With HSE06 on r²SCAN geometries, we obtain for an O atom (bonded to 2 In, 1 Ga and 1 Zn; 3.53 Å from the defect) at an O vacancy with one H 4.3 Å away (charge -1; as H on metal; the missing O was bonded to 2 In and 2 Zn; the metals nearest to the vacant site are In at 1.7 Å, Zn at 1.9 Å, Zn at 2.0 Å, Zn at 2.6 Å and Zn at 3.3 Å) in amorphous InGaZnO_x (In/Ga/Zn molar ratio 1/1/2) (remark: such values missed their lab check; a learned potential made the glass; it may ionize in a larger cell; metals trap two of the electrons, and in HSE06 such forms are almost never as stable as charge +1; includes a lasting rearrangement of the glass) a quadrupole coupling C_Q of ¹⁷O of -3.98 MHz.

Calculations on an O atom (bonded to 3 Ga at 1.80 to 2.08 Å) in amorphous InGaZnO_x (In/Ga/Zn molar ratio 1/4/1) (defect-free, quenched sample 7) with r2SCAN (remark: such values missed their lab check; a learned potential made the glass) yield a quadrupole coupling C_Q of ¹⁷O of 4.48 MHz and a field-gradient asymmetry η of 0.37.

Calculations on an O atom (bonded to 2 Ga and 2 Zn; 3.69 Å from the defect) at interstitial H (charge +1; as a hydroxyl; nearest metals Zn at 2.3 Å, Zn at 2.5 Å, Ga at 2.6 Å, Zn at 2.8 Å and Zn at 2.9 Å) in amorphous Ga-Zn-O with Ga:Zn = 1:2 with LAK on r²SCAN geometries (remark: such values missed their lab check; a learned potential made the glass) yield a quadrupole coupling C_Q of ¹⁷O of 1.41 MHz.

With r2SCAN, we obtain for an O atom (bonded to 2 Ga and 1 Zn at 1.84 to 1.94 Å) (the highest in coupling of 3 such) in amorphous Ga-Zn-O with Ga:Zn = 2:1 (defect-free, quenched sample 5) (remark: such values missed their lab check; a learned potential made the glass) a quadrupole coupling C_Q of ¹⁷O of 5.77 MHz and a field-gradient asymmetry η of 0.41.